DFT results

Crystal	Symmetry	Method	Remark	Net magnetic moment [μB/atom]
Li4Mo3O11	C2	r2SCAN	-	0.00
BaFe2Cu4As2	P4/mmm	r2SCAN+rVV10	the magnetic order is undecided	0.00
CsTlIn2Te4	I422	r2SCAN+rVV10	-	0.00
Re3S2I3Br2	P-1	PBE	-	0.00
Sr2NiNbO6	I4/m	r2SCAN	the magnetic order is undecided	0.00
Cu2UO4	C2/m	r2SCAN+rVV10	-	0.00
Y3Ga5	Cmcm	PBE	-	0.00
CsLu3O5	Pmmm	r2SCAN+rVV10	-	0.00
FrFeF3	Ama2	r2SCAN+U	-	0.00
TiBe12	I4/mmm	r2SCAN+rVV10	-	0.00
CsBaYCl6	P-6	r2SCANh	-	0.00
Mn3Ru3BAs2	P-62m	r2SCAN	-	0.00
Cs2HgZnF6	Fm-3m	HSEsol	-	0.00
NaIrF6	R-3	r2SCAN	the magnetic order is undecided	0.25
CdZnTe2	Pna21	r2SCAN	-	0.00
MnGeTe3	Cc	r2SCAN	-	0.00
KScPtSn	F-43m	r2SCAN	-	0.00
chalcopyrite BeSnAs2	-	r2SCAN	-	0.00
Cs6AuBiF2	Fm-3m	r2SCAN	-	0.00
Na2Pt9Tl8	P6/mmm	r2SCAN	-	0.00
rock-salt CdS	Fm-3m	PBE	-	0.00
YCuAl	P-62m	PBE	-	0.00
ferrous oxide	P21/m	r2SCAN+U	-	0.00
Cs4NiFe3O8	P-4	r2SCAN	-	0.12